Simulation summary

| Compound | Space group | Case | Method | Volume [Å³ per atom] |
|---|---|---|---|---|
| VNbB6 | Cm | - | HSE06 | 8.3 |
| AlCsSe2 | Immm | P = 8 GPa | r²SCAN | 26.3 |